Compound	Symmetry	Theory	Magnetization M [μB/atom]
tetragonal YBi$_2$O$_4$I	P4/mmm, no. 123	DFT-r2SCAN	0.00